Simulation summary

bare Cu2O(111), B atom (in B2H6; bonded to 4 H, and to Cu of the surface) of reacted B2H6 (rearranged), coverage 0.81 per nm² by r2SCAN ΔSCF on r2SCAN+rVV10 geometries (remark: not checked against measurements; another termination may be more stable; the surface is metastable, as it has a lower form; includes a rearrangement of the slab; other products may be lower) -> B 1s binding energy shift relative to B bonded to 4 H and B in gas-phase B2H6 -3.10 eV, initial-state contribution to the B 1s core-level shift relative to B bonded to 4 H and B in gas-phase B2H6 -0.42 eV, final-state contribution to the B 1s core-level shift relative to B bonded to 4 H and B in gas-phase B2H6 -2.68 eV
h-BN (P63/mmc), Si on B's site next to a vacancy of N, at the measured lattice, charge -2, atom: B with 2 N at 1.43 to 1.48 Å and 1 Si at 1.94 Å, 1.9 Å from the defect by HSE06 ΔSCF on r2SCAN geometries (remark: such values missed their lab check, which had only other elements) -> B 1s core-level shift relative to the perfect crystal -4.10 eV